Calculated properties

We ran PBEsol on HSE06 geometries on Ti<sub>i</sub> in Ge (at the measured lattice, charge +1, spin 3/2, about Td symmetry, nucleus: Ge with 4 Ge at 2.43 to 2.45 Å, 5.0 Å from the atom with the most spin, mean of 4 alike) (remark: the isotropic part lacks core polarization) and found that its isotropic component of the germanium-73 hyperfine tensor is -6.73 MHz and its ⁷³Ge dipolar hyperfine constant T (A∥ = a<sub>iso</sub> + 2T) is 0.00 MHz.